First-principles data

| crystal | space group | theory | energy of formation [eV/atom] |
|---|---|---|---|
| As3BiTl4 | Amm2 | DFT (r2SCAN) | 0.1 |